Calculated properties

Calculations on ScNi₆P₄ (scandium nickel phosphide) (space group P6̄m2, no. 187) with DFT-LDA yield a density of states within about 0.4 eV of the Fermi level of 0.541 states/eV per atom. Calculations on the V-Fe-W compound V₄FeW₃ (space group Im3̄m, no. 229) with SCAN yield a density of states within about 0.4 eV of the Fermi level of 0.562 states/eV per atom.